With PET-OMat-S (machine-learned potential), we obtain for Co2B [I4/mcm] (+2.4% biaxial strain in the (001) plane, other dimensions held) an energy relative to the unstrained cell of 17.78 meV/atom and a mean in-plane stress, positive in tension of 12.95 GPa.